First-principles data

Au atom occupying an Ir site in amorphous Ir$_{45}$Ta$_{55}$, unweighted average over sites by RPBE on r2SCAN geometries (remark: not checked against measurements; a learned potential made the glass; only 2 sites gave a value; sites were chosen for an easy hop of the host's atom) → binding energy to a neighboring Ir vacancy (positive = attractive) 0.14 eV, E$_{m}$ into a neighbouring V_Ir 0.70 eV